DFT results

formula  space group  system  functional  remark  result
Pt2Ag  I4/mmm  -  DFT (r2SCAN)  -  lattice constant a 2.757 Å; lattice constant c 12.52 Å
rhombohedral NiF3(11-20) surface  R-3, no. 148  thickness t = 12.0 Å  DFT (PBEsol)  -  calculated band gap 0.00 eV
orthorhombic Pb2MgGeSe3S  Pmm2, no. 25  -  hybrid DFT (HSE06)  -  calculated band gap 0.80 eV
Ta2Se  P4/nmm  Ge substituting for Ta (13-fold site), 25% Ge  optB88-vdW  -  density of states within about 0.4 eV of the Fermi level 0.532 states/eV per atom
orthorhombic CaAg4P2  Cmmm, no. 65  neutral P vacancy defect (v_P), pure-element reservoirs, 35-atom supercell  DFT (r2SCAN)  -  defect formation energy 0.62 eV
monoclinic CaO4(110) surface  P2/m, no. 10  thickness t = 9.1 Å  vdW-DF3-opt2  doubtful: it includes the strain energy of another functional's geometry  surface energy 0.55 J/m2
NiTi  P21/m  (100) surface, 11.3 Å film  MGGAC  -  density of states within about 0.2 eV of the Fermi level 0.729 states/eV per atom
hexagonal Te2Se  P63mc, no. 186  -  r2SCAN+D4  -  calculated band gap 0.63 eV